Calculated properties

monoclinic Ga₂I₃ (space group P2₁/c) was studied in HSE06, where its calculated band gap equals 3.0 eV.
Within r2SCAN+rVV10, trigonal Li₂Pb₂WO₆ (space group P-3) is found to have a calculated band gap of 2.3 eV.
Within HSE06, tetragonal EuIn₂Sn (space group P4/mmm) is found to have a calculated band gap of 0.0 eV.
Within GW (G0W0 from r2SCAN), orthorhombic GeO (space group Pca2₁) is found to have a calculated band gap of 3.3 eV.